Formula, Space group, System, experiment, Functional, Remark, Result
Ta2O5 (tantalum oxide), "Pmmn, orthorhombic", "(010)-oriented surface, 13.1 Å thick film", Ta2O5 (phase not stated): electron affinity 3.2 eV, HSE06@PBE, -, E_vac − E_CBM 3.9 eV
stishovite (O2Si), "P42/mnm, tetragonal", "(110)-oriented surface, 11.9 Å thick film", O2Si (amorphous): ionisation energy 9.4 eV, HSE06@PBE, -, ionization energy 9.3 eV
BaOS2Ti, "P4/mmm, tetragonal", -, -, DFT-r2SCAN, -, ρ_calc 4.576 g/cm³; mean nearest-neighbour distance 2.401 Å; avg. distance from O to its 2 NNs 1.927 Å; avg. distance from S to its 2 NNs 2.499 Å
Ba3ZrSn2O9 (barium zirconium tin oxide), "P-3m1, trigonal", -, -, rigid-ion Morse (force field), -, Hill-averaged shear modulus GH 94.83 GPa; Young's modulus E in the Hill approximation 237.9 GPa; max. Γ phonon freq. (computed cell) 844.5 cm-1; alloy formation enthalpy from the Pm-3m parent compounds BaSnO3 and BaZrO3 -0.210 meV/atom; Poisson's ratio from the Hill-averaged bulk and shear moduli 0.254; polycrystalline P-wave velocity 6.478 km s⁻¹
Hf2Se5TeZr, "P3m1, trigonal", "substitutional I impurity at the Te site, 1 of 4 replaced", -, r2SCAN+rVV10, doubtful: it includes the strain energy of another functional's geometry, substitution energy E_sub -0.4 eV
Ti, -, "(10-10) slab, thickness ≈ 13 Å", -, WC, -, DOS near EF (about ±0.2 eV) 1.246 states/eV per atom
CdTe, P3m1, "In substituting for Cd, 1 in 18", -, PET-OMat-S (machine-learned potential), -, substitution energy E_sub 0.5 eV
C6Si5Sn, "Pm, monoclinic", -, -, DFT-r2SCAN, -, cell volume per atom 11 Å^3/atom
CGe2Si2Sn, "Cm, monoclinic", -, -, rSCAN, doubtful: it includes the strain energy of another functional's geometry, enthalpy of formation 0.4 eV per atom
In2GaAl2P5, R3m, "(11-20) surface, 4.0 Å film", -, LAK, doubtful: it includes the strain energy of another functional's geometry, surface energy per unit area 0.7 J m-2
AlBNP, "P3m1, trigonal", "neutral B monovacancy, 36 atoms/cell", -, PBE+D3(BJ), doubtful, total spin magnetic moment of the cell 0.262 μB; maximum atom-resolved spin moment 0.013 μB
TiC (titanium carbide), -, "(001) slab, ca. 11 Å thick, outermost titanium exchanged for niobium", -, DFT-PBEsol, -, DOS near EF (about ±0.2 eV) 0.229 states/eV per atom
Ge2HfO8Sn, "P2, monoclinic", -, -, DFT-r2SCAN, -, cell volume per atom 11 Å^3/atom
GeO4Si(100), "Pmn21, orthorhombic", 8.4 Å thick film, -, HSE06@PBE, -, calculated min. direct gap 2.909 eV
Cs2GeI6, Fm-3m, "(111) surface, 19.6 Å film", -, HSE06+D3(BJ), -, calculated min. direct gap 0.233 eV
TiSnS4, C2/m, "sheet, 2 layers", -, r2SCAN+rVV10, -, ionization energy 6.7 eV